Simulation summary

revPBE predicts that a neutral Zr vacancy defect (Vac_Zr) in Ba2ZrTiO6 [Fm-3m] (40-atom cell) (remark: doubtful: the moment doesn't fit the electron count, so bands are partly filled on this k-mesh) has a net spin magnetization integrated over the cell of 3.333 μ_B and a maximum local spin moment of 0.338 μ_B. DFT-PBEsol predicts that a neutral interstitial H atom (H_i) in γ-LiBO2 (32-atom cell) has a net spin magnetization integrated over the cell of 1 μ_B and a maximum local spin moment of 0.338 μ_B. DFT-PBEsol predicts that a neutral H interstitial in Hf3TiO8 [I-42m] (24-atom cell) has a net spin magnetization integrated over the cell of 1 μ_B and a maximum local spin moment of 0.541 μ_B. DFT-PBEsol gives Cu substituting for Zr in HfSnZr2O6S2 [Fmm2] (1 in 4) a net spin magnetization integrated over the cell of 1 μ_B and a maximum local spin moment of 0.500 μ_B. DFT-PBE predicts that Cl substituting for Se in 2H-WSe2 [P63/mmc] (under -0.5% of biaxial strain in the (0001) plane, 1 in 16) (remark: doubtful) has a net spin magnetization integrated over the cell of 0.000 μ_B and a maximum local spin moment of 0.000 μ_B. DFT (r2SCAN) predicts that Ga incorporated on the Sn sublattice (Ga_Sn) in vacancy-ordered double perovskite Rb2SnCl6 (1 in 4) has a net spin magnetization integrated over the cell of 1 μ_B and a maximum local spin moment of 0.106 μ_B. optB88-vdW predicts that Hf incorporated on the Nb sublattice (Hf_Nb) in TaNbO5 [Immm] (1 in 4) (remark: doubtful) has a net spin magnetization integrated over the cell of 0.001 μ_B and a maximum local spin moment of 0.000 μ_B. RPBE predicts that a neutral Si vacancy defect (Vac_Si) (site 2 of 4) in GeSi2N4 [Pm] (28-atom cell) has a net spin magnetization integrated over the cell of 4 μ_B and a maximum local spin moment of 0.860 μ_B.